Relaxed structures from a DFT study of these cases:
- a 2-atom Fe cluster on Si(111), with one CH3 on each top Si atom
- a single Fe adatom on Si(111), with one CH3 on each top Si atom
- a 3-atom Fe cluster on Si(111), with one CH3 on each top Si atom
- a 4-atom Fe cluster on Si(111), with one CH3 on each top Si atom
- a 5-atom Fe cluster on Si(111), with one CH3 on each top Si atom
- a 6-atom Fe cluster on Si(111), with one CH3 on each top Si atom

They can include metastable forms and reference structures, such as a clean host or a free molecule. Learned potentials proposed many of the starting structures, and made any amorphous part.

A slab (C9Fe6H36Si54, net moment 0.5 μB), relaxed in PBEsol with the first 27 atoms held:
105
Lattice="11.531 0 0 -5.7655 9.9861 0 0 0 29.4" pbc="T T F"
H 1.919 1.111 2
H 5.762 1.111 2
H 9.606 1.111 2
H -0.003 4.44 2
H 3.841 4.44 2
H 7.684 4.44 2
H -1.925 7.769 2
H 1.919 7.769 2
H 5.762 7.769 2
Si 1.919 1.111 3.496
Si 5.762 1.111 3.496
Si 9.606 1.111 3.496
Si -0.003 4.44 3.496
Si 3.841 4.44 3.496
Si 7.684 4.44 3.496
Si -1.925 7.769 3.496
Si 1.919 7.769 3.496
Si 5.762 7.769 3.496
Si 3.841 0.002 4.28
Si 7.684 0.002 4.28
Si 11.528 0.002 4.28
Si 1.919 3.33 4.28
Si 5.762 3.33 4.28
Si 9.606 3.33 4.28
Si -0.003 6.659 4.28
Si 3.841 6.659 4.28
Si 7.684 6.659 4.28
Si -3.865 6.919 6.545
Si 11.521 0.005 6.564
Si 2.047 3.318 6.609
Si 3.845 6.707 6.569
Si -1.919 9.94 6.611
Si 7.553 0.031 6.659
Si 5.77 3.325 6.709
Si -1.979 3.519 6.666
Si -0.081 6.597 6.668
Si -0.104 2.273 7.34
Si 3.743 8.937 7.387
Si 7.783 2.23 7.544
Si 1.979 5.531 7.455
Fe -1.954 7.817 7.536
Fe 1.782 1.261 7.571
Si 5.735 5.539 7.631
Si 4.003 2.028 7.692
Fe 5.702 7.853 7.68
Si -3.842 9.014 7.661
Si 0.156 8.677 7.781
Si -1.93 5.544 8.011
Fe 7.574 6.598 8.762
Si 1.179 1.765 9.647
Si 2.944 5.169 9.619
Fe 5.12 6.116 9.721
Si -2.459 8.172 9.699
Si 4.809 8.446 9.655
Fe -4.667 9.435 9.668
Si 8.54 1.771 9.789
Si 4.716 1.722 9.935
Si 7.016 4.917 10.036
Si 1.071 8.343 9.962
Si -0.863 4.973 10.078
Si 10.67 0.764 10.411
Si 6.706 0.605 10.714
Si 1.188 3.909 10.665
Si 4.854 3.987 10.716
Si 3.081 7.255 10.747
Si 2.907 0.39 10.803
Si 6.762 7.425 10.788
Si 8.839 3.789 11.011
Si -0.732 7.17 10.979
C 10.529 0.727 12.312
C 6.706 0.646 12.619
C 1.212 3.832 12.564
C 4.795 3.947 12.619
C 7.06 7.212 12.646
C 3.069 7.295 12.643
C 2.975 0.39 12.705
H 9.486 0.712 12.663
H 5.279 9.809 12.672
H -0.494 1.599 12.755
H 1.852 3.015 12.93
H 0.191 3.668 12.944
C 8.745 3.708 12.907
H 7.423 6.198 12.882
C -0.718 7.179 12.879
H 5.711 0.38 13.008
H 6.969 1.641 13.007
H 5.176 2.987 13.004
H 3.764 4.071 12.985
H 1.579 4.782 12.985
H 5.402 4.767 13.035
H 2.042 7.226 13.034
H -3.76 7.952 13.042
H 3.505 8.243 12.998
H 1.666 9.905 13.017
H 1.961 0.301 13.124
H 3.429 1.323 13.078
H 3.666 6.466 13.053
H -2.189 9.535 13.086
H 7.703 3.6 13.249
H 6.095 7.348 13.163
H 9.333 2.875 13.319
H -2.388 4.648 13.32
H -0.031 6.41 13.265
H -1.723 6.956 13.272
H -0.396 8.154 13.277

A slab (C9Fe6H36Si54, net moment 0.5 μB), relaxed in rev-vdW-DF2 with the first 27 atoms held:
105
Lattice="11.531 0 0 -5.7655 9.9861 0 0 0 29.4" pbc="T T F"
H 1.919 1.111 2
H 5.762 1.111 2
H 9.606 1.111 2
H -0.003 4.44 2
H 3.841 4.44 2
H 7.684 4.44 2
H -1.925 7.769 2
H 1.919 7.769 2
H 5.762 7.769 2
Si 1.919 1.111 3.496
Si 5.762 1.111 3.496
Si 9.606 1.111 3.496
Si -0.003 4.44 3.496
Si 3.841 4.44 3.496
Si 7.684 4.44 3.496
Si -1.925 7.769 3.496
Si 1.919 7.769 3.496
Si 5.762 7.769 3.496
Si 3.841 0.002 4.28
Si 7.684 0.002 4.28
Si 11.528 0.002 4.28
Si 1.919 3.33 4.28
Si 5.762 3.33 4.28
Si 9.606 3.33 4.28
Si -0.003 6.659 4.28
Si 3.841 6.659 4.28
Si 7.684 6.659 4.28
Si 11.508 0 6.567
Si 2.053 3.315 6.615
Si 3.844 6.703 6.574
Si -3.854 6.917 6.564
Si -1.907 9.939 6.621
Si 7.559 0.035 6.674
Si 5.773 3.323 6.728
Si -1.988 3.517 6.677
Si -0.058 6.59 6.683
Si -0.115 2.272 7.334
Si 3.736 8.925 7.407
Si 1.997 5.514 7.486
Fe 1.765 1.276 7.613
Si 7.788 2.226 7.584
Fe -1.946 7.824 7.575
Si 4.017 2.014 7.726
Si 5.726 5.531 7.659
Fe 5.713 7.849 7.708
Si -3.84 9.026 7.692
Si 0.185 8.659 7.813
Si -1.899 5.531 8.036
Fe 7.583 6.577 8.8
Si 1.164 1.756 9.709
Si 2.925 5.162 9.683
Si 4.795 8.443 9.69
Fe -4.66 9.417 9.721
Fe 5.115 6.103 9.767
Si -2.458 8.176 9.756
Si 8.544 1.768 9.857
Si 4.718 1.714 9.99
Si 1.062 8.34 10.023
Si 7.013 4.906 10.099
Si -0.868 4.967 10.135
Si 10.667 0.743 10.497
Si 1.175 3.898 10.733
Si 6.707 0.6 10.779
Si 4.852 3.973 10.782
Si 3.069 7.253 10.807
Si 6.756 7.412 10.85
Si 2.905 0.399 10.875
Si -0.743 7.164 11.043
Si 8.834 3.79 11.083
C 10.551 0.685 12.409
C 1.197 3.83 12.643
C 6.707 0.631 12.694
C 4.8 3.938 12.696
C 7.027 7.212 12.725
C 3.076 7.286 12.714
C 2.956 0.416 12.787
H 9.516 0.661 12.777
H 5.307 9.768 12.759
H -0.473 1.554 12.854
H 1.822 3.007 13.016
H 0.175 3.683 13.023
C 8.752 3.713 12.989
H 7.366 6.198 12.985
C -0.735 7.162 12.953
H 5.716 0.36 13.084
H 6.968 1.621 13.09
H 5.177 2.98 13.084
H 3.777 4.071 13.072
H 1.577 4.774 13.06
H 5.416 4.752 13.107
H 3.685 6.466 13.117
H 2.056 7.201 13.116
H -3.79 7.942 13.125
H 3.501 8.236 13.072
H 1.667 9.889 13.086
H 1.937 0.348 13.197
H 3.419 1.344 13.156
H 6.057 7.373 13.223
H -2.228 9.558 13.185
H 7.714 3.62 13.338
H -0.049 6.392 13.336
H -1.739 6.934 13.34
H 9.331 2.877 13.402
H -2.368 4.648 13.398
H -0.418 8.132 13.361
